First-principles data

compound & symmetry & method & volume-normalised absorption cross-section of a small spherical particle in water over 400–700 nm [μm²/μm³] & volume-normalised absorption cross-section of a small spherical particle in water over 700–1350 nm [μm²/μm³] \\
\hline
BaMg₁₀Zn₂ & Fmmm, orthorhombic & r2SCAN & 10 & 2.4 \\
ZrCoPt₂ & P4/mmm, tetragonal & r2SCAN & 8.3 & 2.5 \\
Ba₃Mg₃Sn₈ & Immm, orthorhombic & r2SCAN & 15 & 7.8 \\
AgAuGa & P6̄m2, hexagonal & r2SCAN & 13 & 3.0 \\
Mg2Pd2Pt4B & I4/mmm & r2SCAN & 16 & 3.8 \\
Au7In2Ge2 & C2/m & r2SCAN & 12 & 2.9 \\
ScPdPtSn & F-43m & r2SCAN & 21 & 6.2 \\
TiZn & Pmma & r2SCAN & 15 & 4.8 \\